First-principles data

| Formula | Symmetry | System | expt. | Functional | Computed band gap [eV] |
|---|---|---|---|---|---|
| K3CrH6 | Fm-3m | - | - | HSE12s | 5.06 |
| CoNi4Al5 | C2/m | (100) surface plane, 11.7 Å film | - | r2SCAN+rVV10 | 0.00 |
| stannite-type Cu2HgGeS4 | - | - | Cu2HgGeS4 (high-temperature orthorhombic, Pmn21): band gap = 1.6 eV | HSE12 | 1.48 |
| MgCdZn2Te4 | R3m | (11-20) surface plane, 11.0 Å film | - | r2SCAN+D3(BJ)-ATM | 2.13 |